{"compound": "tetragonal Pt5NiP", "space_group": "#123", "system": "Fe(Ni) center, substitution level 1/4", "method": "DFT-PBEsol", "remark": "doubtful", "density of states within about 0.4 eV of the Fermi level [states/eV per atom]": 0.928, "spin polarisation near the Fermi level [%]": -11.78, "largest spin moment on one atom [μB]": 3.377}
{"compound": "orthorhombic W3GeSi5", "space_group": "#42", "system": "Nb(W) center (next to 3 Ge and 7 Si), 8.33% Nb substitution", "method": "r²SCAN+rVV10", "density of states within about 0.4 eV of the Fermi level [states/eV per atom]": 0.168}